DFT results

low-cristobalite SiO$_{2}$(101) (single-silanol coverage: 4.9 nm⁻²), those unreacted O-H bonds that were held in place (4 per cell) around the step Hf-O-H* + GaMe3 → Hf-O-GaMe2* + CH4 (earlier: HfCl4 binds at O-H and loses Cl as HCl, then H2O replaces the grafted group's Cl with OH, releasing HCl (three times)), slab model with a cell area of 1.6 nm²
functional: finite-field PBEsol
remark: not checked against measurements; each bond is taken as a local mode
total IR intensity of their stretching modes before the reaction step (electric field normal to the surface): 32 km/mol

GaAs(110) fully covered with Ga–OH and As–H groups (one adsorbate per top-layer Ga or As), those unreacted As-H bonds that were held in place (6 per cell) around the step O-H* + SiMe3(NMe2) → O-SiMe3* + HNMe2, slab model with a cell area of 1.4 nm²
functional: finite-field PBEsol
remark: not checked against measurements; the product may have lower forms; each bond is taken as a local mode
total IR intensity of their stretching modes after the reaction step (electric field normal to the surface): 11 km/mol